Q: What does HSE give for lanthanum manganese oxide (La2MnO4) (space group I4/mmm, tetragonal) (at 16 GPa)?
A: The cell parameter a is 3.845 Å, the length of lattice vector c is 12.39 Å, the density ρ is 7.193 g cm⁻³, the ⟨dNN⟩ is 2.136 Å, the minimum first-shell distance around O is 1.923 Å and the d_max from O to its first coordination shell is 2.296 Å.

Task: estimate the r²SCAN+D3(BJ) result for Hf2PtSe3Te3 (space group Cm).
Answer: cell parameter a 14.56 Å, b 3.870 Å, length of lattice vector c 8.971 Å, density ρ 8.060 g cm⁻³, ⟨dNN⟩ 2.651 Å and β angle of the conventional unit cell 107.3 degrees

Task: estimate the r²SCAN result for NbW4Mo (space group Amm2).
Answer: cell parameter a 4.521 Å, b 3.180 Å, length of lattice vector c 13.47 Å, density ρ 15.84 g cm⁻³, ⟨dNN⟩ 2.733 Å and mean nearest-neighbour (NN) distance of niobium for a coordination number of 8 2.771 Å

Q: What does HSE give for ordered Ba0.25Ca0.75S (space group P4/mmm, tetragonal)?
A: The cell parameter a is 4.204 Å, the length of lattice vector c is 11.76 Å, the density ρ is 3.083 g cm⁻³ and the ⟨dNN⟩ is 2.843 Å.

Q: What does r²SCAN give for Ba4BiSbO8 (space group Cmmm, orthorhombic)?
A: The cell parameter a is 6.032 Å, the b is 13.49 Å, the length of lattice vector c is 6.089 Å, the density ρ is 6.756 g cm⁻³ and the ⟨dNN⟩ is 2.235 Å.

Q: What does HSE give for Cs2Li4Br5Cl (space group I-42m, tetragonal) (at 1.5 GPa)?
A: The cell parameter a is 5.889 Å, the length of lattice vector c is 19.01 Å, the density ρ is 3.671 g cm⁻³, the ⟨dNN⟩ is 2.627 Å, the minimum first-shell distance around Cs is 3.590 Å and the d_max from Cs to its first coordination shell is 3.629 Å.

Task: estimate the HSE06+D3 result for zirconium titanium tin selenide (ZrTiSnSe6) (space group P3m1, trigonal) (+1.5% uniaxial strain along [0001]).
Answer: cell parameter a 3.715 Å, length of lattice vector c 19.09 Å, density ρ 5.326 g cm⁻³, ⟨dNN⟩ 2.643 Å, minimum first-shell distance around Se 2.583 Å and d_max from Se to its first coordination shell 2.674 Å

Task: estimate the HSE result for scandium zirconium tantalum oxide (ScZrTaO6) (space group P42nm, tetragonal) (-1.2% biaxial strain in the (001) plane).
Answer: cell parameter a 4.734 Å, length of lattice vector c 9.575 Å, density ρ 6.394 g cm⁻³, ⟨dNN⟩ 2.002 Å, minimum first-shell distance around Zr 2.067 Å and d_max from Zr to its first coordination shell 2.106 Å